First-principles data

## acetic acid adsorbed on Si(100)-(2×1), with one NH2 and one H on each dimer, and every NH2 on the same side of the row, coverage 0.85 per nm², reacted: 1 of its O on 1 Si, 1 of its C on 1 Si, inserted into a surface bond, and in the surface 1 Si-Si bond opened
r2SCAN+rVV10 results
remark: not checked against measurements; other products may be lower
reaction energy for chemisorption from the gas, with reaction at the surface (negative = exothermic): -0.99 eV

## 3-hexyne adsorbed on dried amorphous SiO2, with strained, exposed Si and 1.4 free OH per nm², coverage 0.69 per nm², reacted: 1 of its C on 1 Si, 1 of its C on 1 O, inserted into a surface bond, and in the surface 1 Si-O bond opened
rev-vdW-DF2//r2SCAN+rVV10 results
remark: the same calculation in r2SCAN+rVV10 missed its lab check; one small patch, and a learned potential made the glass; the surface is metastable, as it has a lower form; other products may be lower
reaction energy for chemisorption from the gas, with reaction at the surface (negative = exothermic): -1.89 eV